First-principles data

[HSE06] O vacancy with added 2 F near the interface of amorphous SiO2 on amorphous InGaZnO4 (model 2), distance from interface 1 into the amorphous InGaZnO4: 0.5 Å (remark: one site in one model; shallow levels aren't counted): stable charge across the gap of amorphous InGaZnO4 = 0.00 e